Simulation summary

| Formula | Space group | Functional | Remark | Result |
|---|---|---|---|---|
| Ga4IrPd3 | R3, No. 146 | r2SCAN | metallic, and in good metals electrons carry most of the heat | Pugh's ductility index (B/G) 3.09; compressional wave velocity 4.61 km/s; transverse sound velocity 2.20 km/s; vm 2.47 km/s; Debye characteristic temperature 301 K; κph,min 0.84 W/(m K) |
| SrAg4As2 | R-3m | r2SCAN | - | Sr 4d PDOS at EF (states/eV/Sr atom) 0.12; Ag 4d PDOS at EF (states/eV/Ag atom) 0.015; As 4s PDOS at EF (states/eV/As atom) 0.003; As 4p PDOS at EF (states/eV/As atom) 0.12 |
| AlInS2 | C2/m, No. 12 | r2SCAN+rVV10 | - | absolute value of eQV_zz/h at the aluminum nucleus 2.92 MHz; highest Al NQR frequency 0.803 MHz |
| Rh4Sn5 | Fmmm, No. 69 | r2SCAN | - | E_form -0.42 eV/atom |
| AuV7 | I4/mmm, No. 139 | r2SCAN | - | imaginary part of the interband dielectric function at 3 eV 25; imaginary part of the interband dielectric function at 5 eV 6.8 |
| BiInSe | Pnma | r2SCAN+rVV10 shifted to the HSE06 gap | - | calculated offset of the absorption onset above the band gap 0.16 eV; direct optical absorption onset E_onset at 10 μm⁻¹ 1.72 eV; linear absorption coefficient (direct transitions, 589 nm) 19 per μm; ideal PCE at 0.5 μm absorber thickness (direct transitions only) 27.2 % |
| Hf2PdSi2 | C2/m, No. 12 | r2SCAN | - | calculated band gap including spin-orbit coupling 0.00 eV |
| Mg2GaGe | P21/m | r2SCAN | - | ρλ along the worst axis 30.2 ×10⁻¹⁶ Ω m² |
| O8Sb3Ta | P1, No. 1 | r2SCAN | - | cell volume per atom 13.3 Å^3/atom |
| C4Ca3Ir | C2/m, No. 12 | r2SCAN | - | reflectance at 450 nm 34 %; reflectance at 550 nm 29 %; reflectance at 633 nm 32 %; reflectance at 650 nm 32 % |
| AgCaGeY | F-43m, No. 216 | r2SCAN | - | E_form -0.57 eV/atom |
| Bi3Te2S | P-3m1 | r2SCAN+rVV10 | - | unscreened plasma frequency 0.47 eV; root-mean-square Fermi velocity 2.88 ×10⁵ m/s; λ × ρ0 740 ×10⁻¹⁶ Ω m²; minimum unscreened plasma frequency 0.32 eV; maximum Drude plasma frequency 0.53 eV; ρ × λ (best axis) 588 ×10⁻¹⁶ Ω m² |
| C2NaO6Rb3 | P-3m1, No. 164 | r2SCAN | - | electric field gradient Vzz at O -12.9 ×10²¹ V/m²; η of the EFG at O 0.90; absolute value of eQV_zz/h at the oxygen nucleus 7.96 MHz; highest O NQR frequency 2.14 MHz |
| Co4Fe | R-3m, No. 166 | r2SCAN | - | reflectance dip wavelength 600 nm; reflectance at the dip 49 % |
| Fe6IrNi | P4/mmm, No. 123 | r2SCAN | - | width of the photon-energy range with hyperbolic dispersion 0.00 eV; mean ε2 over 800–2500 nm (interband only, no Drude term) 51 |
| MnCrTe3 | R-3 | r2SCAN+rVV10 | - | magnitude of the Mn spin magnetic moment with spin-orbit coupling 4.10 μ_B; magnitude of the Cr spin magnetic moment with spin-orbit coupling 3.30 μ_B; magnitude of the Te spin magnetic moment with spin-orbit coupling 0.17 μ_B; net μ_spin (SOC) 7.08 μB per formula unit |
| Ac2PuN4 | I4/mmm | r2SCAN | - | imaginary part of the interband dielectric function at 0.5 eV 6.8; imaginary part of the interband dielectric function at 0.75 eV 3.1; imaginary part of the interband dielectric function at 1 eV 4.1; imaginary part of the interband dielectric function at 1.25 eV 2.5; imaginary part of the interband dielectric function at 1.5 eV 2.3; imaginary part of the interband dielectric function at 2 eV 2.6 |
| Ni6PdO8 | Fm-3m | r2SCAN+U | - | single-crystal elastic constant C11 319 GPa; single-crystal elastic constant C12 110 GPa; single-crystal elastic constant C44 81.4 GPa |
| Hf3Pt12Sn | P4/mmm | r2SCAN | - | mean Bader basin volume V_Bader of Hf 11.3 Å³; mean Bader basin volume V_Bader of Pt 17.5 Å³; mean Bader basin volume V_Bader of Sn 14.0 Å³ |
| FeRu | P4/mmm, No. 123 | r2SCAN | - | imaginary part of the interband dielectric function at 0.5 eV 81; imaginary part of the interband dielectric function at 0.75 eV 63; imaginary part of the interband dielectric function at 1 eV 55; imaginary part of the interband dielectric function at 1.25 eV 52; imaginary part of the interband dielectric function at 1.5 eV 46; imaginary part of the interband dielectric function at 2 eV 35 |
| Be8Mo3Os | P3m1, No. 156 | r2SCAN | - | reflectance at 450 nm 58 %; reflectance at 550 nm 55 %; reflectance at 633 nm 59 %; reflectance at 650 nm 59 % |
| Al3Ca2Si | R-3m, No. 166 | r2SCAN | - | imaginary part of the interband dielectric function at 0.5 eV 44; imaginary part of the interband dielectric function at 0.75 eV 42; imaginary part of the interband dielectric function at 1 eV 32; imaginary part of the interband dielectric function at 1.25 eV 30; imaginary part of the interband dielectric function at 1.5 eV 25; imaginary part of the interband dielectric function at 2 eV 21 |
| As4Pd7Y3 | C2/m, No. 12 | r2SCAN | - | ratio of absorption cross-section to particle volume for a small sphere suspended in water at wavelengths of 400 to 700 nm 15 μm²/μm³; ratio of absorption cross-section to particle volume for a small sphere suspended in water at wavelengths of 700 to 1350 nm 6.9 μm²/μm³ |
| Rb3KO2 | C2/m | r2SCAN+rVV10 | - | mean Bader basin volume V_Bader of Rb 26.4 Å³; mean Bader basin volume V_Bader of K 20.6 Å³; mean Bader basin volume V_Bader of O 21.7 Å³ |
| Chevrel-phase Mo6NdS8 | - | r2SCAN | - | DOS(EF) 0.40 per eV per atom |
| AuLa2Pt | Amm2, No. 38 | r2SCAN | - | shortest La–Pt bond length 3.07 Å; shortest Pt–Au bond length 3.11 Å |
| GaAl3 | Pmmm | r2SCAN | - | mean Bader basin volume V_Bader of Ga 19.3 Å³; mean Bader basin volume V_Bader of Al 15.1 Å³ |
| Ba2Au4AlSn3 | P-4m2 | r2SCAN | - | imaginary part of the interband dielectric function at 0.5 eV 43; imaginary part of the interband dielectric function at 0.75 eV 31; imaginary part of the interband dielectric function at 1 eV 21; imaginary part of the interband dielectric function at 1.25 eV 19; imaginary part of the interband dielectric function at 1.5 eV 19; imaginary part of the interband dielectric function at 2 eV 17 |
| C12La21Mn8Sn7 | Fm-3m, No. 225 | r2SCAN | With all its spins parallel, the crystal lies 13 meV per spin above this order in r2SCAN, which is far less than in the model. So its spins don't follow the model, and none of these values can be relied on | Néel temperature 232 K; mean-field estimate of the ordering temperature 459 K; θCW 205 K; magnon bandwidth 134 meV; highest magnon speed 18 km/s |
| NbAg2Zn3 | P4/mmm | r2SCAN | - | ε′(633 nm) -4.7; imaginary relative permittivity (2nk) at 633 nm 16 |
| In2PdZr | P4/mmm, No. 123 | r2SCAN | - | shear modulus μ 48.8 GPa; Young's modulus of elasticity 128 GPa; negative ratio of transverse to axial strain 0.31; density ρ 9.03 g/cm^3; B 115 GPa; universal anisotropy index (5G_V/GR + KV/KR − 6) 1.0 |
| Cs2Se4SrU | P2/m, No. 10 | r2SCAN+rVV10 shifted to the HSE06 gap | - | RI (long-wavelength limit) 2.10; electronic contribution to the dielectric constant 4.43; n(589 nm) 2.20; optical birefringence (λ → ∞) 0.103; birefringence at 589 nm 0.153; direct optical absorption onset E_onset at 1 μm⁻¹ 2.96 eV |